At the HSE06 ΔSCF on r2SCAN+rVV10 geometries level, a surface Hf atom (bonded to 6 O, and to Cl of the adsorbate; 1.4 Å below the adsorbate-free surface's top heavy atom) beside intact adsorbed SiMe3Cl on bare monoclinic HfO2(-111) (coverage 0.76 per nm²) (remark: its lab check passed, but had no case like this; at best metastable, as a reacted form is lower; less sure for a transition metal in a compound) shows a core-level Hf 4f7/2 binding-energy shift (relative to the substrate's own line) of 0.20 eV.